{"compound": "orthorhombic chromium vanadate", "space_group": "Cmcm", "system": "temperature: 300", "method": "Boltzmann equation in r2SCAN", "average frequency-normalised phonon broadening at room temperature at the r2SCAN level [%]": 0.6, "proportion of the phonon thermal conductivity due to interband tunnelling at room temperature in r2SCAN [%]": 0.76}
{"compound": "La2SiP", "space_group": "C2/m", "system": "temperature: 300", "method": "Boltzmann equation in r2SCAN", "average frequency-normalised phonon broadening at room temperature at the r2SCAN level [%]": 0.9, "proportion of the phonon thermal conductivity due to interband tunnelling at room temperature in r2SCAN [%]": 0.85}
{"compound": "Ho5Pt2Te2", "space_group": "Cmcm", "system": "temperature: 300", "method": "Boltzmann equation in r2SCAN", "average frequency-normalised phonon broadening at room temperature at the r2SCAN level [%]": 1.9, "Wigner coherence term as a fraction of the total lattice thermal conductivity at room temperature (r2SCAN, Boltzmann transport) [%]": 12.00}
{"compound": "CaGd2O4", "space_group": "Fd-3m", "method": "Boltzmann equation in r2SCAN", "average frequency-normalised phonon broadening at room temperature at the r2SCAN level [%]": 2.0}
{"compound": "SrPbO2", "space_group": "P21/c", "system": "temperature: 300", "method": "Boltzmann equation in r2SCAN", "average frequency-normalised phonon broadening at room temperature at the r2SCAN level [%]": 10.0}
{"compound": "stannite copper zinc germanium selenide", "method": "Boltzmann equation in r2SCAN", "average frequency-normalised phonon broadening at room temperature at the r2SCAN level [%]": 2.3}
{"compound": "yttrium hafnate pyrochlore", "method": "Boltzmann equation in r2SCAN", "average frequency-normalised phonon broadening at room temperature at the r2SCAN level [%]": 15.6}
{"compound": "Ba2CrNbO6", "space_group": "R-3m", "system": "temperature: 300", "method": "Boltzmann equation in r2SCAN", "average frequency-normalised phonon broadening at room temperature at the r2SCAN level [%]": 2.0, "Wigner coherence term as a fraction of the total lattice thermal conductivity at room temperature (r2SCAN, Boltzmann transport) [%]": 11.17}
{"compound": "Ag2HgSnTeSe3", "space_group": "Cm", "method": "Boltzmann equation in r2SCAN", "average frequency-normalised phonon broadening at room temperature at the r2SCAN level [%]": 9.4}
{"compound": "Tl2Ti2O5", "space_group": "C2/m", "method": "Boltzmann equation in r2SCAN", "average frequency-normalised phonon broadening at room temperature at the r2SCAN level [%]": 10.1}
{"compound": "Sn2Te5", "space_group": "C2/m", "system": "temperature: 300", "method": "Boltzmann equation in r2SCAN", "average frequency-normalised phonon broadening at room temperature at the r2SCAN level [%]": 4.4, "Wigner coherence term as a fraction of the total lattice thermal conductivity at room temperature (r2SCAN, Boltzmann transport) [%]": 17.78}
{"compound": "CaLaAgF6", "space_group": "P3", "method": "Boltzmann equation in r2SCAN", "average frequency-normalised phonon broadening at room temperature at the r2SCAN level [%]": 12.7}